Computed values

compound, space group, system, functional, remark, specific surface energy [J/m^2], experimental value
fluorite-type Al₂Cu(111) surface, "Fm-3m, cubic", 13.2 Å film, r²SCAN, -, 1.4, -
In2Ga3As5, C2, "(100) surface, 4.6 Å film", PET-OMat-S (machine-learned potential), -, 0.7, -
rhombohedral ScTaC₂(11-20) surface, "R-3m, rhombohedral", 6.3 Å film, PBEsol, -, 3.3, -
rhombohedral Bi, R-3m, "(0001) surface, 15.5 Å film", r²SCAN+D4, -, 0.3, Bi (phase not stated): mean surface energy = 0.501 J/m² (509 to 518 K)
tetragonal thallium indium ditelluride(101) surface, "I4/mcm, tetragonal", 10.9 Å film, r²SCAN+rVV10, doubtful: it includes the strain energy of another functional's geometry, 0.5, -
orthorhombic WMo₂(001) surface, "Fmmm, orthorhombic", 6.6 Å film, PBE, doubtful: it includes the strain energy of another functional's geometry, 2.9, -
CuZn2As2O8, P-1, "(001) surface, 6.3 Å film", PET-OMat-S+D3(BJ) (machine-learned potential), -, 0.4, -
rock-salt ScSb, Fm-3m, "(001) surface, 8.8 Å film", PET-MAD-S 1.6 (machine-learned potential), -, 0.6, -